Calculated properties

DFT (PBE) run on ordered Ge0.75Si0.25 in P2/m finished: volume = 22.9 Å³ per atom